* an isolated pair of neutral Li and Ir atoms, lowest electronic state found, relative to the separate atoms: scalar-relativistic CCSD(T) (remark: not checked against measurements) energy relative to the separated atoms at R = 0.125 Å 9561.4 eV, energy relative to the separated atoms at R = 0.15 Å 6793.3 eV, energy relative to the separated atoms at R = 0.2 Å 3745.0 eV, energy relative to the separated atoms at R = 0.25 Å 2279.6 eV, energy relative to the separated atoms at R = 0.3 Å 1492.7 eV, energy relative to the separated atoms at R = 0.35 Å 1020.6 eV
* an isolated pair of neutral Sb and Os atoms, lowest electronic state found, relative to the separate atoms: scalar-relativistic r2SCAN (remark: not checked against measurements; lacks spin-orbit coupling, which matters here) energy relative to the separated atoms at R = 1.1 Å 195.7 eV, energy relative to the separated atoms at R = 1.2 Å 126.7 eV, energy relative to the separated atoms at R = 1.3 Å 82.43 eV, energy relative to the separated atoms at R = 1.4 Å 52.86 eV, energy relative to the separated atoms at R = 1.5 Å 33.71 eV, energy relative to the separated atoms at R = 1.6 Å 20.56 eV